First-principles data

Task: estimate the HSE06 result for a neutral vacant lanthanum site (VLa) in hexagonal La2CuZnSi2 (P-6m2) (24-atom simulation cell, with respect to the elemental phases) (remark: doubtful: it includes the strain energy of another functional's geometry).
Answer: formation enthalpy 4.11 eV

Q: What does r2SCAN give for hafnium substituting for titanium (HfTi) in cubic TiRhCu4 (F-43m) (on 1 of 4 sublattice sites)?
A: The density of electronic states g(E) within roughly 0.4 eV on either side of the Fermi level is 0.609 states/eV per atom.

Q: What does PBEsol give for monoclinic ScBi2Se4Cl (C2/m)?
A: The density is 6.783 g/cm³, the mean nearest-neighbour distance is 2.771 angstrom, the a is 12.69 angstrom, the unit cell dimension b is 3.961 angstrom, the c-axis lattice parameter is 8.810 angstrom and the interaxial angle β in the conventional cell is 115.8 °.

Q: What does r²SCAN+rVV10 give for a neutral Cs vacancy (5-fold site) in Cs2BeO2 (C2/m) (30-atom cell, from the pure elements) (remark: doubtful: it includes the strain energy of another functional's geometry)?
A: The formation enthalpy is 3.26 eV.

Q: What does r2SCAN give for orthorhombic Hf5ScAu8 (Amm2)?
A: The calculated bandgap is 0.00 eV.

Q: What does HSE06 give for the (100) surface plane of triclinic copper(II) tantalate (CuTa2O6) (P-1) (film 7.3 angstroms in thickness) (remark: not the ground state)?
A: The calculated bandgap is 3.31 eV.
Experiment gives bulk CuTa2O6 (phase not stated) a band gap of 2.4 eV.

Task: estimate the r²SCAN+D3(BJ)-ATM result for a neutral vacant gallium site (VGa) (site 1 of 5) in tetragonal Y2PdGa7 (P4mm) (simulation box of 30 atoms).
Answer: density of electronic states g(E) within roughly 0.4 eV on either side of the Fermi level 0.312 states/eV per atom

Q: What does BEEF-vdW give for orthorhombic Y2RuIr3Si4 (C222)?
A: The density of electronic states g(E) within roughly 0.4 eV on either side of the Fermi level is 0.499 states/eV per atom.

Task: estimate the rVV10 result for a neutral Ge-on-Te antisite (site 10 of 10) in Ge4Bi3InTe10 (Pm) (36-atom cell) (remark: doubtful: the average over energy may be far from the value at the Fermi level itself, and can even change the other way).
Answer: density of electronic states g(E) within roughly 0.4 eV on either side of the Fermi level 0.331 states/eV per atom

Task: estimate the MVS result for a neutral silicon-on-rhodium antisite (SiRh) (12-fold site) in cubic Ce4Rh12Si (Im-3m) (simulation box of 34 atoms).
Answer: density of electronic states g(E) within roughly 0.4 eV on either side of the Fermi level 0.816 states/eV per atom

Task: estimate the PBEsol result for cubic Zr3AuN (Pm-3m).
Answer: volume 17.2 Å3/atom

Task: estimate the r2SCAN result for the (11-20) surface plane of rhombohedral MgSn4Te5 (R-3m) (film 8.8 angstroms in thickness).
Answer: mean nearest-neighbour distance 2.917 angstrom, separation of the film's two opposite outermost atomic planes 7.294 angstrom and minimum nearest-neighbour distance 2.839 angstrom

Task: estimate the MACE-MPA-0 (machine-learned potential) result for orthorhombic ZrTa2N4 (Cmcm).
Answer: G_H 108.5 GPa, Hill Young's modulus E_H 285.2 GPa and polycrystalline Poisson's ratio ν (Hill average) 0.315

Task: estimate the PET-OMat-S (machine-learned potential) result for the (100) surface plane of monoclinic RhCuSe4 (P2/m) (film 4.8 angstroms in thickness).
Answer: E_surf 0.38 J/m^2

Task: estimate the PET-OMat-S (machine-learned potential) result for monoclinic Sn3Ge3S4Te2 (Cm).
Answer: Debye temperature Θ_D from the average sound velocity 193.4 K

Task: estimate the HSE06 result for the (110) surface of PdAu2Sn2Sb2 (C2/m) (7.9 Å film).
Answer: calculated bandgap 0.00 eV

Task: estimate the vdW-DF result for platinum substituting for nickel (PtNi) in wolframite-type nickel tungstate (on 1 of 4 sublattice sites) (remark: doubtful: it includes the strain energy of another functional's geometry).
Answer: substitutional energy 2.82 eV

Q: What does r2SCAN give for a neutral vanadium self-interstitial in orthorhombic W2TiVO8 (Pmm2) (simulation box of 24 atoms)?
A: The largest atomic shift in the host crystal is 0.462 angstrom.

Q: What does r2SCAN give for the (110) surface of MgZnSe2 (I-42d) (8.2 Å film)?
A: The electron affinity (EA) is 3.35 eV.

Q: What does PBEsol+DMFT give for the (100) surface plane of tetragonal Mn5ZnGa2 (I4/mmm) (film 5.6 angstroms in thickness)?
A: The max. long-lived d moment (PM state) is 3.298 Bohr magnetons and the maximum short-time (τ = 0) d-shell moment is 3.494 Bohr magnetons.

Task: estimate the HISS+SOC result for the (110) surface plane of tetragonal Pb2Sn2S3Se (P4mm) (film 11.7 angstroms in thickness).
Answer: calculated bandgap 1.71 eV

Task: estimate the HSE06 result for a (100) slab of Zr4N5 (roughly 11 angstroms thick).
Answer: calculated bandgap 0.00 eV

Q: What does HSE06 give for the (010) surface plane of monoclinic HgN2 (C2/m) (film 8.7 angstroms in thickness)?
A: The calculated bandgap is 2.05 eV.

Q: What does r2SCAN give for cadmium substituting for indium (CdIn) (site 1 of 5) in monoclinic In7GaAs7Sb (Cm) (on 1 of 14 sublattice sites)?
A: The substitutional energy is 0.82 eV.

Q: What does DD-RSH-CAM give for cubic Hg2Zn2OF6 (Fd-3m)?
A: The calculated largest E_g near the Fermi energy is 4.495 eV and the calculated E_LUMO − E_HOMO is 4.495 eV.

Q: What does PBEsol+DMFT give for monoclinic Ag2Co2TeO6 (C2/m)?
A: The max. long-lived d moment (PM state) is 2.872 Bohr magnetons and the maximum short-time (τ = 0) d-shell moment is 2.897 Bohr magnetons.

Task: estimate the BLYP result for monoclinic Ca2FeSbO6 (P21/c) (remark: not the ground state).
Answer: largest single-site spin moment (m_max) 3.919 Bohr magnetons

Q: What does PBEsol give for the (110) surface plane of tetragonal CrTiCN (P4mm) (film 10.4 angstroms in thickness) (remark: doubtful)?
A: The density of electronic states g(E) within roughly 0.2 eV on either side of the Fermi level is 0.482 states/eV per atom, the spin polarization around the Fermi energy is -3.39 % and the largest single-site spin moment (m_max) is 1.980 Bohr magnetons.

Task: estimate the SG4 result for the (010) surface plane of orthorhombic W4Mo4Cr (Fmmm) (film 14.0 angstroms in thickness).
Answer: density of electronic states g(E) within roughly 0.2 eV on either side of the Fermi level 0.692 states/eV per atom

Task: estimate the r2SCAN result for hafnium substituting for iridium (HfIr) in A15 Mo3Ir (on 1 of 8 sublattice sites).
Answer: a 4.994 angstrom, ⟨d⟩ from the doped site to its 12 NNs 2.828 angstrom and volume change per atom 1.226 %

Task: estimate the HSE06 result for the (11-20) surface plane of rhombohedral BeZn3Se4 (R3m) (film 3.9 angstroms in thickness).
Answer: calculated minimum vertical band gap 3.743 eV

Task: estimate the HSE06 result for LiCrGe2O6 (C2/c).
Answer: net magnetic moment μ 0.30 μB per atom